Calculated properties

Formula	Space group	Functional	Free-carrier plasma frequency [eV]	Square root of the mean-square Fermi velocity [×10⁵ m/s]	Product of resistivity and mean free path [×10⁻¹⁶ Ω m²]	Smallest principal plasma frequency [eV]	Maximum plasma frequency [eV]	Product of bulk resistivity and mean free path (ρ0λ) along the optimal axis [×10⁻¹⁶ Ω m²]
Sc4GeAs2Se	P2/m	DFT-r2SCAN	2.28	5.22	53.3	2.02	2.60	46.7
tetragonal titanium aluminum antimonide Ti5AlSb2	I4/mcm	DFT-r2SCAN	2.42	2.47	22.4	1.75	3.38	12.6
tetragonal hafnium molybdenum nitride HfMoN	P4/nmm	DFT-r2SCAN	4.92	5.94	13.0	4.37	5.17	12.0
Mg2AgAuGa	P21/m	DFT-r2SCAN	5.63	8.93	14.8	4.45	6.56	11.4